Calculated properties

Q: What does r2SCAN + spin-orbit coupling give for Ta2MnPt9 [P4/mmm]?
A: The orbital moment of Mn for a-axis magnetisation is 0.028 Bohr magnetons and the orbital moment μL of Mn for spins parallel to the c axis is 0.034 Bohr magnetons.

Task: estimate the r2SCAN + spin-orbit coupling result for LaFeAl3 [Pm-3m].
Answer: orbital moment μL of Fe for spins parallel to the c axis 0.027 Bohr magnetons and orbital moment of Fe for a-axis magnetisation 0.027 Bohr magnetons

Q: What does r2SCAN + spin-orbit coupling give for MnPd3In2 [P4/mmm]?
A: The orbital moment μL of Mn for spins parallel to the c axis is 0.014 Bohr magnetons and the orbital moment of Mn for a-axis magnetisation is 0.010 Bohr magnetons.

Q: What does r2SCAN + spin-orbit coupling give for MnCoB [Pnma]?
A: The m_orb(Mn) for M ∥ b is 0.019 Bohr magnetons, the m_orb(B) for M ∥ b is -0.001 Bohr magnetons, the orbital moment of Mn for a-axis magnetisation is 0.013 Bohr magnetons and the orbital moment of B for a-axis magnetisation is -0.002 Bohr magnetons.

Q: What does r2SCAN + spin-orbit coupling give for ZrFe6Ga6 [Immm]?
A: The orbital moment of Zr for a-axis magnetisation is -0.015 Bohr magnetons and the orbital moment μL of Zr for spins parallel to the c axis is -0.019 Bohr magnetons.

Task: estimate the r2SCAN + spin-orbit coupling result for MoCrPt6 [P4/mmm].
Answer: orbital moment μL of Mo for spins parallel to the c axis 0.033 Bohr magnetons, Mo orbital moment for magnetization along [110] 0.029 Bohr magnetons and Cr orbital moment for magnetization along [110] 0.079 Bohr magnetons

Task: estimate the r2SCAN + spin-orbit coupling result for Ca3MnAl3Si2 [P-62m].
Answer: orbital moment μL of Mn for spins parallel to the c axis 0.014 Bohr magnetons and orbital moment of Mn for a-axis magnetisation 0.019 Bohr magnetons

Q: What does r2SCAN + spin-orbit coupling give for CuCoOS [P21/m]?
A: The Cu orbital moment for magnetization along [0.43 0 1] is 0.059 Bohr magnetons, the Co orbital moment for magnetization along [0.43 0 1] is 0.094 Bohr magnetons, the O orbital moment for magnetization along [0.43 0 1] is -0.002 Bohr magnetons and the S orbital moment for magnetization along [0.43 0 1] is 0.002 Bohr magnetons.

Task: estimate the r2SCAN + spin-orbit coupling result for MnZn6Ga [Amm2].
Answer: Mn orbital moment for magnetization along [0 1 −0.58] 0.014 Bohr magnetons and orbital moment of Mn for a-axis magnetisation 0.010 Bohr magnetons

Q: What does r2SCAN + spin-orbit coupling give for C8H10FeO4 [P-1]?
A: The Fe orbital moment for magnetization along [−0.35 1 −0.64] is 0.039 Bohr magnetons and the Fe orbital moment for magnetization along [1 −0.01 −0.07] is 0.036 Bohr magnetons.

Task: estimate the r2SCAN + spin-orbit coupling result for NiCrTe3 [R-3].
Answer: orbital moment μL of Ni for spins parallel to the c axis 0.043 Bohr magnetons, orbital moment μL of Cr for spins parallel to the c axis 0.016 Bohr magnetons, orbital moment μL of Te for spins parallel to the c axis 0.022 Bohr magnetons, orbital moment of Cr for a-axis magnetisation 0.016 Bohr magnetons and orbital moment of Te for a-axis magnetisation 0.017 Bohr magnetons

Task: estimate the r2SCAN + spin-orbit coupling result for Mg2In3VS8 [R-3m].
Answer: V orbital moment for magnetization along [−0.09 0.09 1] -0.031 Bohr magnetons

Q: What does r2SCAN + spin-orbit coupling give for Mg2MnTaO6 [P1]?
A: The Mn orbital moment for magnetization along [1 0.42 −0.28] is -0.005 Bohr magnetons and the Ta orbital moment for magnetization along [1 0.42 −0.28] is -0.004 Bohr magnetons.

Q: What does r2SCAN + spin-orbit coupling give for MnPdGe [P-62m]?
A: The orbital moment μL of Mn for spins parallel to the c axis is 0.011 Bohr magnetons, the orbital moment μL of Pd for spins parallel to the c axis is 0.002 Bohr magnetons and the orbital moment of Mn for a-axis magnetisation is 0.011 Bohr magnetons.

Task: estimate the r2SCAN + spin-orbit coupling result for Fe2PdPt3 [Fddd].
Answer: orbital moment of Fe for a-axis magnetisation 0.074 Bohr magnetons, orbital moment of Pd for a-axis magnetisation 0.000 Bohr magnetons, orbital moment μL of Fe for spins parallel to the c axis 0.077 Bohr magnetons and orbital moment μL of Pd for spins parallel to the c axis 0.006 Bohr magnetons

Task: estimate the r2SCAN + spin-orbit coupling result for Sc4MnRh5 [P4/mmm].
Answer: orbital moment μL of Mn for spins parallel to the c axis 0.012 Bohr magnetons and orbital moment of Mn for a-axis magnetisation 0.013 Bohr magnetons

Q: What does r2SCAN + spin-orbit coupling give for VCr2Co5 [I4/mmm]?
A: The orbital moment μL of Cr for spins parallel to the c axis is -0.010 Bohr magnetons and the orbital moment of Cr for a-axis magnetisation is -0.004 Bohr magnetons.

Q: What does r2SCAN + spin-orbit coupling give for FePt2 [Cmcm]?
A: The m_orb(Fe) for M ∥ b is 0.068 Bohr magnetons and the orbital moment of Fe for a-axis magnetisation is 0.070 Bohr magnetons.

Q: What does r2SCAN + spin-orbit coupling give for CoPd3 [R-3m]?
A: The orbital moment of Co for a-axis magnetisation is 0.087 Bohr magnetons.

Q: What does r2SCAN + spin-orbit coupling give for CaLaNi17 [R3m]?
A: The orbital moment μL of La for spins parallel to the c axis is -0.011 Bohr magnetons and the orbital moment of La for a-axis magnetisation is -0.010 Bohr magnetons.

Task: estimate the r2SCAN + spin-orbit coupling result for Gd2Mn3Sb4S12 [P-1].
Answer: Gd orbital moment for magnetization along [0.03 0.32 1] 0.016 Bohr magnetons and Gd orbital moment for magnetization along [0.11 1 −0.16] 0.019 Bohr magnetons

Task: estimate the r2SCAN + spin-orbit coupling result for LaCoHf2N4 [Cmcm].
Answer: orbital moment of Hf for a-axis magnetisation -0.008 Bohr magnetons and m_orb(Hf) for M ∥ b -0.009 Bohr magnetons

Q: What does r2SCAN + spin-orbit coupling give for VCr2Mn [Immm]?
A: The orbital moment μL of Cr for spins parallel to the c axis is -0.011 Bohr magnetons, the orbital moment μL of Mn for spins parallel to the c axis is 0.012 Bohr magnetons, the orbital moment of Cr for a-axis magnetisation is -0.012 Bohr magnetons and the orbital moment of Mn for a-axis magnetisation is 0.008 Bohr magnetons.

Task: estimate the r2SCAN + spin-orbit coupling result for vanadium monotelluride (VTe) [P4/nmm].
Answer: V orbital moment for magnetization along [1 −1 0] 0.013 Bohr magnetons